DFT results

| Crystal | Symmetry | Theory | Result |
|---|---|---|---|
| hexagonal CaLaYCu6 intermetallic | P6/mmm, #191 | r2SCAN meta-GGA | softest optical mode frequency at q = 0 (negative if unstable) 48.74 1/cm |
| SrCoCuGe2 | I-4m2 | MACE-MPA-0 (machine-learned potential) | softest optical mode frequency at q = 0 (negative if unstable) 70.46 1/cm |
| cubic AlSn2TaO6 (aluminum tin tantalum oxide) | Fm-3m, #225 | SevenNet-0 (machine-learned potential) | softest optical mode frequency at q = 0 (negative if unstable) -152.4 1/cm |
| cubic Mg2SnS4 (magnesium tin sulfide) | Fd-3m, #227 | MACE-MPA-0 (machine-learned potential) | softest optical mode frequency at q = 0 (negative if unstable) 86.88 1/cm |
| LiAl2B6 | P6/mmm | DFT (PBEsol) | softest optical mode frequency at q = 0 (negative if unstable) 270.5 1/cm |
| tetragonal YIn2AlSb4 (yttrium indium aluminum antimonide) | I4/mmm, #139 | PET-MAD-S 1.6 (machine-learned potential) | softest optical mode frequency at q = 0 (negative if unstable) -92.55 1/cm |
| NbWMo2 | Fm-3m | MACE-MPA-0 (machine-learned potential) | softest optical mode frequency at q = 0 (negative if unstable) 174.2 1/cm |
| orthorhombic Pd3Ni3Cd2 intermetallic | Pmmm, #47 | DFT (PBEsol) | softest optical mode frequency at q = 0 (negative if unstable) 93.72 1/cm |
| trigonal Co5Pd4Ni intermetallic | P3m1, #156 | EAM (force field) | softest optical mode frequency at q = 0 (negative if unstable) 33.75 1/cm |
| BaCdPt | P4/nmm | r2SCAN meta-GGA | softest optical mode frequency at q = 0 (negative if unstable) 56.57 1/cm |
| orthorhombic B4P3As | Amm2, #38 | GFN1-xTB (tight binding) | softest optical mode frequency at q = 0 (negative if unstable) 157.4 1/cm |
| tetragonal ordered Ti0.25Zr0.75O2 | P-4m2, #115 | DFT (PBEsol) | softest optical mode frequency at q = 0 (negative if unstable) -174.9 1/cm; mean high-frequency relative permittivity 6.313; n_∞ (orientational average) 2.513; n_e − n_o -0.235 |
| tetragonal YbNiIn5 intermetallic | P4/mmm, #123 | MACE-MPA-0 (machine-learned potential) | softest optical mode frequency at q = 0 (negative if unstable) 59.15 1/cm |
| monoclinic C7H8N4Te | P2_1, #4 | rVV10 | softest optical mode frequency at q = 0 (negative if unstable) 30.50 1/cm |
| Zn4Ag4Bi3Sb | I4mm | DFT (PBEsol) | softest optical mode frequency at q = 0 (negative if unstable) 37.60 1/cm |
| cubic CsCdCl3 | Pm-3m, #221 | MACE-MPA-0 (machine-learned potential) | softest optical mode frequency at q = 0 (negative if unstable) 46.17 1/cm |